* bare Cu(111), ordered monolayer of the sulfonic acid C10H5F17O3S (R-SO3H → RSO3* + ½ H2, R = 1H,1H,2H,2H-perfluorodecyl), 3.04 molecules per nm², 1 per cell: rev-vdW-DF2 (remark: this kind of calculation missed its lab check) film thickness from the topmost atom of the uncoated substrate to the topmost atom of the monolayer, ignoring hydrogen 13.9 Å
* bare Au(111), ordered monolayer of the phosphonic acid C4H11O3P (R-PO(OH)2 → RPO3H* + ½ H2, R = butyl), 3.92 molecules per nm², 2 per cell: rev-vdW-DF2 (remark: this kind of calculation missed its lab check; without the herringbone reconstruction) film thickness from the topmost atom of the uncoated substrate to the topmost atom of the monolayer, ignoring hydrogen 6.6 Å
* bare anatase TiO2(101) slab, ordered monolayer of the sulfonic acid C18H38O3S (R-SO3H → RSO3* + H*, R = octadecyl, H* on a surface anion), 3.45 molecules/nm², 2 per cell: rev-vdW-DF2 (remark: this kind of calculation missed its lab check) film thickness from the topmost atom of the uncoated substrate to the topmost atom of the monolayer, ignoring hydrogen 16.6 Å
* bare α-Al2O3(0001), ordered monolayer of the phosphonic acid C12H11O3P (R-PO(OH)2 → RPO3H* + H*, R = biphenyl-4-yl, H* on a surface anion), 2.56 molecules per nm², 1 per cell: rev-vdW-DF2 (remark: this kind of calculation missed its lab check; protons moved, so the layer isn't quite the equation's product; includes a rearrangement of the surface) film thickness from the topmost atom of the uncoated substrate to the topmost atom of the monolayer, ignoring hydrogen 11.4 Å
* pristine TiN(100), ordered monolayer of the thiol C12H10S (R-SH → RS* + ½ H2, R = biphenyl-4-yl), 3.2 molecules/nm², 2 per cell: rev-vdW-DF2 (remark: this kind of calculation missed its lab check) film thickness from the topmost atom of the uncoated substrate to the topmost atom of the monolayer, ignoring hydrogen 7.7 Å
* bare Co(0001), ordered monolayer of the carboxylic acid C13H26O2 (R-COOH → RCOO* + ½ H2, R = dodecyl), 5.44 molecules per nm², 2 per cell: rev-vdW-DF2 (remark: this kind of calculation missed its lab check) film thickness from the topmost atom of the uncoated substrate to the topmost atom of the monolayer, ignoring hydrogen 16.7 Å
* W(110) (clean surface), ordered monolayer of the thiol C11H24S (R-SH → RS* + ½ H2, R = undecyl), 3.54 molecules/nm², 1 per cell: rev-vdW-DF2 (remark: this kind of calculation missed its lab check) film thickness from the topmost atom of the uncoated substrate to the topmost atom of the monolayer, ignoring hydrogen 11.4 Å
* β-Si3N4(0001) with 6.0 OH and 6.0 NH per nm², ordered monolayer of the aminosilane C12H29NSi (O-H* + R-SiMe2(NMe2) → O-SiMe2R* + HNMe2, R = octyl), 2 molecules per nm², 1 per cell: rev-vdW-DF2 (remark: this kind of calculation missed its lab check) film thickness from the topmost atom of the uncoated substrate to the topmost atom of the monolayer, ignoring hydrogen 6.3 Å